Computed values

[HSE06] wurtzite CuH: calculated band gap Eg = 1.60 eV
[HSE06@PBE] ordered Cs0.5Li1.5S (P-3m1): calculated band gap Eg = 3.58 eV
[PBEsol] Ba2HgIn2O6 (R-3m): calculated band gap Eg = 0.29 eV
[PBE+D3] Al2B3N4P (Imm2), under +3.38% shear between [001] and [100]: calculated band gap Eg = 0.96 eV
[HSE06@PBE] BrClN2Zr2, nanosheet: calculated band gap Eg = 3.01 eV
[HSE06@PBE] Se2Zr (Pca2_1): calculated band gap Eg = 1.38 eV; vs observed: Se2Zr (P-3m1): band gap = 1.2 eV
[r²SCAN] CdMnSe2 (Cm), +1.5% [001] uniaxial strain: calculated band gap Eg = 1.51 eV
[MS2] CoGeNiSi (Pmc2_1), under +5.4% shear between [001] and [100]: calculated band gap Eg = 0.00 eV
[PBE0@PBE] GeSb2SeTe3, nanosheet: calculated band gap Eg = 1.50 eV
[WC] InO3Sc (P6_3/mmc), at a pressure of 3 GPa: calculated band gap Eg = 2.43 eV
[WC] FeNi (P4/nmm): calculated band gap Eg = 0.00 eV
[HSE06@PBE] ordered BeI1.25Br0.75 (P1), at a pressure of 1.5 GPa: calculated band gap Eg = 4.90 eV
[PBE0] La2NiO6Sn (P2_1/c), AFM, alternating (001) planes: calculated band gap Eg = 5.22 eV
[vdW-DF-C09] NbPtS4, nanosheet: calculated band gap Eg = 0.00 eV
[LDA] TaTiRu2 (P4/mmm), +4.5% shear strain between [110] and [001]: calculated band gap Eg = 0.00 eV
[PBEsol] AuNiSn8 (C222), (100) in-plane biaxial strain of +2.4%, no out-of-plane cell relaxation: calculated band gap Eg = 0.00 eV